| crystal | space group | case | functional | remark | Voronoi spin population of the atom [electrons] | local p-channel spin population (PAW-sphere projection) [electrons] | integrated d spin density inside the atomic PAW sphere [electrons] |
|---|---|---|---|---|---|---|---|
| diamond cubic Si | Fd-3m | vacancy of Si, charge +1, spin 1/2, about D2d symmetry, nucleus: Si with 4 Si at 2.35 to 2.41 Å, 2.39 Å from the atom with the most spin, mean of 4 alike | HSE06 | the ground state is unsure; may not be the lowest state of this charge; not fully relaxed; not the lowest state that a search found | -0.003 | -0.003 | 0.001 |